DFT results

| crystal | space group | functional | E_f [eV per atom] |
|---|---|---|---|
| BaSrLu2O5 | P4/mmm | HSE06 | -3.2 |
| HKO2V2 | P-3m1 | r²SCAN | -1.5 |
| K2NiPdF6 | P4/m | r²SCAN+U | -2.4 |
| CoCrO5P | C2/c | r²SCAN+U | -2.2 |